Calculated properties

compound & symmetry & system & theory & result \\
\hline
YAgS$_{2}$ & P3m1, No. 156 & (11$\bar{2}$0)-oriented surface, 4.0 Å thick & PBEsol & specific surface energy 0.55 J/m² \\
Ta$_{3}$Ti$_{2}$VC$_{6}$ & P$\bar{1}$, No. 2 & tungsten atom occupying a tantalum lattice site (W$_\text{Ta}$) (site 2 of 2), 1 of 6 replaced & HSE06 & ΔE$_{sub}$ 1.68 eV \\
TiCu$_{3}$Al$_{2}$ & P6$_{3}$/mmc, No. 194 & - & r2SCAN & density of electronic states g(E) within roughly 0.4 eV on either side of the Fermi level 0.440 states/eV per atom \\
ordered W$_{0.5}$Mo$_{4.5}$Ge$_{2}$Si & P1, No. 1 & neutral molybdenum-site vacancy (V$_\text{Mo}$) (site 2 of 8), calculated in a cell of 32 atoms & HSE06 & density of electronic states g(E) within roughly 0.4 eV on either side of the Fermi level 0.441 states/eV per atom \\